Simulation summary

uncovered TiN(100) vs. amorphous Si3N4 functionalized with NH2 at 4.3/nm² and NH at 4.3/nm², initial uptake of (2,4-dimethylpentadienyl)(ethylcyclopentadienyl)ruthenium after the inhibitor pyridine (100 Pa; a full layer wherever it stays), precursor pressure of 10 Pa by transition-state theory on r2SCAN+rVV10 (no better than guessing on published processes) (remark: this method missed its lab check on sticking probabilities; first steps on ideal surfaces, not a film's selectivity; one patch of a glass that a learned potential made; the limits are for a further step that takes 1 s or no time; the slab has a lower form; this approach missed its lab check on selectivity; uptake on Si3N4 may be too low; uptake on TiN(100) may be too low) → lower limit of log10(uptake rate on TiN(100) / uptake rate on Si3N4) at 150 °C -77.7, upper estimate of the log10 relative uptake rate, TiN (100) versus Si3N4, at 150 °C -70.0